Calculated properties

DFT-PBEsol gives the (100) surface of AlGaS3 in C2/m (22.7 Å thick layer) an ionization potential of 6.15 eV.